First-principles data

AlNb2Te4 [P21/c]
functional: r2SCAN+rVV10
DOS-weighted average of E − E_F over occupied Te 5p states: -2.80 eV

La3GeTe2 [Immm]
functional: r2SCAN+rVV10
DOS-weighted average of E − E_F over occupied Ge 4p states: -1.44 eV
5s-projected electron count per Te site in the occupied bands: 1.6
DOS-weighted average of E − E_F over occupied Te 5s states: -11.97 eV
5p-projected electron count per Te site in the occupied bands: 4.4
DOS-weighted average of E − E_F over occupied Te 5p states: -3.71 eV

La2Mo2C3 [C2/m]
functional: r²SCAN
DOS-weighted average of E − E_F over occupied C 2p states: -3.17 eV

Cr4GeTe8 [F-43m]
functional: r2SCAN+rVV10
DOS-weighted average of E − E_F over occupied Te 5s states: -11.19 eV
5p-projected electron count per Te site in the occupied bands: 4.4
DOS-weighted average of E − E_F over occupied Te 5p states: -2.75 eV

TlCuMnTeSe2 [P21/m]
functional: r²SCAN
DOS-weighted average of E − E_F over occupied Mn 3d states: -3.42 eV
5s-projected electron count per Te site in the occupied bands: 1.8
DOS-weighted average of E − E_F over occupied Te 5s states: -11.15 eV
5p-projected electron count per Te site in the occupied bands: 4.5
DOS-weighted average of E − E_F over occupied Te 5p states: -2.53 eV
4p-projected electron count per Se site in the occupied bands: 4.7

Y6P5Te [C2/m]
functional: r²SCAN
DOS-weighted average of E − E_F over occupied Te 5p states: -3.97 eV

Pa2CoC2 [I4/mmm]
functional: r²SCAN
DOS-weighted average of E − E_F over occupied C 2p states: -2.88 eV

rock salt LaTe [Fm-3m]
functional: r2SCAN+rVV10
DOS-weighted average of E − E_F over occupied Te 5p states: -4.02 eV

CaBe2Ge2-type ThCo2P2
functional: r²SCAN
DOS-weighted average of E − E_F over occupied P 3p states: -4.53 eV

YAsSe [I4/mmm]
functional: r²SCAN
DOS-weighted average of E − E_F over occupied Se 4p states: -2.53 eV

TiVSi2As2 [P4mm]
functional: r²SCAN
DOS-weighted average of E − E_F over occupied As 4s states: -11.02 eV
4p-projected electron count per As site in the occupied bands: 3.5
DOS-weighted average of E − E_F over occupied As 4p states: -3.39 eV

La2PS [P4/mmm]
functional: r2SCAN+rVV10
DOS-weighted average of E − E_F over occupied S 3p states: -4.41 eV

La5Te5S [C2/m]
functional: r2SCAN+rVV10
DOS-weighted average of E − E_F over occupied Te 5p states: -3.30 eV
3p-projected electron count per S site in the occupied bands: 4.6
DOS-weighted average of E − E_F over occupied S 3p states: -4.52 eV

Sc2ZrAs3 [Pnma]
functional: r²SCAN
DOS-weighted average of E − E_F over occupied As 4p states: -3.41 eV

La2SiTe [R-3m]
functional: r2SCAN+rVV10
DOS-weighted average of E − E_F over occupied Te 5s states: -11.14 eV
5p-projected electron count per Te site in the occupied bands: 4.5
DOS-weighted average of E − E_F over occupied Te 5p states: -2.88 eV

Ba2GaGeAs [Pmmn]
functional: r2SCAN+rVV10
DOS-weighted average of E − E_F over occupied Ge 4s states: -7.77 eV
4p-projected electron count per Ge site in the occupied bands: 3.5
DOS-weighted average of E − E_F over occupied Ge 4p states: -1.60 eV
4s-projected electron count per As site in the occupied bands: 1.7
DOS-weighted average of E − E_F over occupied As 4s states: -9.95 eV
4p-projected electron count per As site in the occupied bands: 4.6

La2Ni4InSb3 [P-4m2]
functional: r²SCAN
DOS-weighted average of E − E_F over occupied Sb 5p states: -3.68 eV

ScZrSnC [P-3m1]
functional: r²SCAN
DOS-weighted average of E − E_F over occupied Sn 5p states: -2.73 eV
2p-projected electron count per C site in the occupied bands: 3.4
DOS-weighted average of E − E_F over occupied C 2p states: -2.84 eV

Pr2Fe2Si2C [C2/m]
functional: r²SCAN
DOS-weighted average of E − E_F over occupied C 2p states: -3.48 eV

Yb2Cr2C3 [C2/m]
functional: r²SCAN
DOS-weighted average of E − E_F over occupied C 2p states: -3.59 eV

Ag3Bi3InSe8 [R-3m]
functional: r2SCAN+rVV10
DOS-weighted average of E − E_F over occupied In 5s states: -5.89 eV
5p-projected electron count per In site in the occupied bands: 1.7
4p-projected electron count per Se site in the occupied bands: 4.6
DOS-weighted average of E − E_F over occupied Se 4p states: -2.68 eV

CaInTe2 [P4/mmm]
functional: r2SCAN+rVV10
DOS-weighted average of E − E_F over occupied Te 5p states: -2.74 eV

HgGaSbTe [R3m]
functional: r2SCAN+rVV10
DOS-weighted average of E − E_F over occupied Sb 5s states: -9.66 eV
5p-projected electron count per Sb site in the occupied bands: 3.5
DOS-weighted average of E − E_F over occupied Sb 5p states: -2.88 eV
5s-projected electron count per Te site in the occupied bands: 1.8
DOS-weighted average of E − E_F over occupied Te 5s states: -11.49 eV
5p-projected electron count per Te site in the occupied bands: 4.7

Sr3SnBi3 [Pnma]
functional: r2SCAN+rVV10
DOS-weighted average of E − E_F over occupied Bi 6p states: -2.20 eV

PuBr5Cl [Cm]
functional: r2SCAN+rVV10
DOS-weighted average of E − E_F over occupied Cl 3p states: -2.64 eV

Ba2GaSe4 [P21/m]
functional: r2SCAN+rVV10
DOS-weighted average of E − E_F over occupied Se 4p states: -2.09 eV

MnSbSe4 [P2/m]
functional: r2SCAN+rVV10
DOS-weighted average of E − E_F over occupied Se 4p states: -3.10 eV

La8As4PS3 [R-3m]
functional: r2SCAN+rVV10
DOS-weighted average of E − E_F over occupied As 4p states: -2.43 eV
3p-projected electron count per P site in the occupied bands: 3.8
DOS-weighted average of E − E_F over occupied P 3p states: -2.57 eV
3p-projected electron count per S site in the occupied bands: 4.6
DOS-weighted average of E − E_F over occupied S 3p states: -4.38 eV

Y8CAs3Se4 [R-3m]
functional: r²SCAN
DOS-weighted average of E − E_F over occupied As 4p states: -3.24 eV
4p-projected electron count per Se site in the occupied bands: 4.7
DOS-weighted average of E − E_F over occupied Se 4p states: -4.61 eV

Cu2GaSe2S [Cc]
functional: r²SCAN
DOS-weighted average of E − E_F over occupied Se 4p states: -3.35 eV
3p-projected electron count per S site in the occupied bands: 4.7
DOS-weighted average of E − E_F over occupied S 3p states: -4.14 eV

Y6PdSe2S3 [C2/m]
functional: r²SCAN
DOS-weighted average of E − E_F over occupied S 3p states: -5.43 eV

SnVSe2 [P-6m2]
functional: r²SCAN
DOS-weighted average of E − E_F over occupied Se 4p states: -3.59 eV